Simulation summary

W3MoO12 in Pmm2, +1.6% biaxial strain in the (001) plane | PET-MAD-S 1.6 (machine-learned potential) | average volume per atom 14 Å3/atom